NaF2H in R-3m was studied in DFT-PBE (remark: without LO-TO splitting), where its highest phonon wavenumber at q = 0 (without LO–TO splitting) equals 1706 cm-1. When NaF2H (R-3m) is measured, the highest zone-centre phonon is 1500 cm⁻¹ (A2u, HF2 asymmetric stretch, broad band, vibrational and neutron spectroscopy).
Within SCAN, a 2D slab of Ge2InS5Sb (remark: doubtful) is found to have an electron affinity χ of 4.5 eV.
Within PBE+U, Na4LiCoO4 in Pmn21 is found to have an E_f of -1.6 eV/atom.
tantalum niobium vanadium oxide (TaNbV2O10) in Amm2 (+3% biaxial strain in the (001) plane) was studied in DFT-HSE06, where its theoretical E_gap equals 2.9 eV.
hafnium zirconium titanium silicide (Hf2Zr3Ti3Si8) in Pmm2 (at 6 GPa) was studied in PET-MAD-S 1.6 (machine-learned potential), where its atomic volume equals 16 Å^3/atom.
GeSi in R-3m was studied in GFN1-xTB (tight binding), where its bulk elastic modulus equals 77 GPa.
lithium silver chloride (Li2AgCl3) in C2/m was studied in SevenNet-0+D3(BJ) (machine-learned potential), where its E_f equals -1.5 eV/atom.
Br3Cs2F3In2 in R3m was studied in PET-MAD-S 1.6 (machine-learned potential), where its atomic volume equals 29 Å^3/atom.
La2N2S2Zr in P-6m2 was studied in HSEsol, where its theoretical direct band gap equals 1.078 eV.
Within RPBE, rock-salt BiLa (remark: without LO-TO splitting) is found to have a highest phonon wavenumber at q = 0 (without LO–TO splitting) of 97 cm-1.
Within DFT-PBE, Al2AsP in P-4m2 (remark: doubtful: it includes the strain energy of another functional's geometry) is found to have an E − E(P3m1) of -1.79 meV/atom.
A sheet of MoSSe (+1% biaxial strain in its plane) was studied in DFT-r2SCAN (remark: doubtful), where its IP equals 5.4 eV.
Within DFT (LDA), cobalt gallium nitride (Co3GaN) in Pm-3m is found to have a total magnetic moment per atom of 0.4 μB/atom.
Within DFT (LDA), fcc Ni is found to have a DOS(EF) of 1.629 states/eV per atom, a mean carrier speed at the Fermi energy of 2.974 10⁵ m/s, a spin polarization near EF of -80.30 %, a G_Hill of 114.7 GPa, an E_Hill of 299.2 GPa and a second-order elastic constant C11 of 348.4 GPa. In experiments on it, the shear modulus is 78 GPa (approximate value), the Young's modulus is 207 GPa (bulk) and the C11 is 247 GPa (cubic, single crystal, 298 K).
BaMgO6ReSr in F-43m was studied in DFT-PBEsol, where its electronic DOS in a window of about ±0.2 eV centered on the Fermi energy equals 0.394 states/eV per atom, its spin polarization near EF equals 74.57 % and its largest single-site spin moment (m_max) equals 0.722 Bohr magnetons.
Within DFT-r2SCAN, Heusler GeMnPd2 in Fm-3m (remark: without LO-TO splitting) is found to have a highest phonon wavenumber at q = 0 (without LO–TO splitting) of 202 cm-1.